Crystal & System & Method & Remark & Result \\
\hline
adsorbed Ni cluster of size n = 3 on an isolated MoS$_2$ monolayer with a 1/16 fraction of S vacancies in its top S plane & best structure from the search, no reaction with the substrate & rev-vdW-DF2 & the same calculation in r2SCAN+rVV10 missed its lab check; the program warned about an electronic state & E$_b$ = (E$_{slab}$ + n E$_{atom}$ − E$_{cluster}$/slab)/n 3.99 eV \\
Ir_2/α-cristobalite SiO$_2$(101) with 4.9 single Si–OH groups per nm² & best structure from the search, no reaction with the substrate & HSE06+D3(BJ)//r²SCAN+rVV10 & the same calculation in r2SCAN+rVV10 missed its lab check; rests on an intact structure that is metastable against reacting with the surface & E$_b$ = (E$_{slab}$ + n E$_{atom}$ − E$_{cluster}$/slab)/n 2.52 eV \\
2-atom cobalt nucleus on the clean monoclinic HfO$_2$(-111) surface & best structure from the search, no reaction with the substrate & HSE06+D3(BJ)//r²SCAN+rVV10 & the same calculation in r2SCAN+rVV10 missed its lab check & E$_b$ = (E$_{slab}$ + n E$_{atom}$ − E$_{cluster}$/slab)/n 2.13 eV \\
cluster of 6 Ni atoms on the bare AlN(10-10) surface & best structure from the search, no reaction with the substrate & rev-vdW-DF2 & the same calculation in r2SCAN+rVV10 missed its lab check; the program warned about an electronic state & E$_b$ = (E$_{slab}$ + n E$_{atom}$ − E$_{cluster}$/slab)/n 3.82 eV \\
a 6-atom Cu cluster on bare Ge(100), with buckled dimers (p(2×2)) & lowest form found, unreacted with the surface & HSE06+D3(BJ)//r²SCAN+rVV10 & the same calculation in r2SCAN+rVV10 missed its lab check; an atom lies within the surface & E$_b$ = (E$_{slab}$ + n E$_{atom}$ − E$_{cluster}$/slab)/n 2.95 eV; E$_{frag}$ (4 + 2 atoms, fragments adsorbed) 0.05 eV \\
a 3-atom Pt cluster on Ru(0001), with a full layer of H in fcc hollows & lowest form found, including any reaction with the surface & PBEsol & the same calculation in r2SCAN+rVV10 missed its lab check; it reacts with the surface, and a lower structure may well be missing; the program warned about an electronic state & E$_b$ = (E$_{slab}$ + n E$_{atom}$ − E$_{cluster}$/slab)/n 5.72 eV \\
Pt 3-mer on monolayer hexagonal BN & best structure from the search, no reaction with the substrate & PBEsol & the same calculation in r2SCAN+rVV10 missed its lab check; the program warned about an electronic state & E$_b$ = (E$_{slab}$ + n E$_{atom}$ − E$_{cluster}$/slab)/n 3.49 eV \\
a 5-atom Mn cluster on bare cubic TaN(100), distorted & lowest form found, unreacted with the surface & PBEsol & the same calculation in r2SCAN+rVV10 missed its lab check; a soft, vacancy-free slab, unlike the real crystal & E$_b$ = (E$_{slab}$ + n E$_{atom}$ − E$_{cluster}$/slab)/n 3.40 eV \\
a 2-atom Bi cluster on Si(111), with one H on each top Si atom & lowest form found, unreacted with the surface & PBEsol & the same calculation in r2SCAN+rVV10 missed its lab check & E$_b$ = (E$_{slab}$ + n E$_{atom}$ − E$_{cluster}$/slab)/n 1.60 eV \\
a 4-atom Mg cluster on monolayer WSe2 & lowest form found, unreacted with the surface & HSE06+D3(BJ)//r²SCAN+rVV10 & the same calculation in r2SCAN+rVV10 missed its lab check & E$_b$ = (E$_{slab}$ + n E$_{atom}$ − E$_{cluster}$/slab)/n 0.77 eV; E$_{frag}$ (2 + 2 atoms, fragments adsorbed) 0.81 eV \\
graphene-supported Ni_2 cluster & best structure from the search, no reaction with the substrate & rev-vdW-DF2 & the same calculation in r2SCAN+rVV10 missed its lab check; the program warned about an electronic state & E$_b$ = (E$_{slab}$ + n E$_{atom}$ − E$_{cluster}$/slab)/n 2.00 eV \\
a 3-atom Sb cluster on bare TiN(111), ending in Ti & lowest form found, unreacted with the surface & RPBE & the same calculation in r2SCAN+rVV10 missed its lab check; the slab's magnetism may be an artefact & E$_b$ = (E$_{slab}$ + n E$_{atom}$ − E$_{cluster}$/slab)/n 4.19 eV \\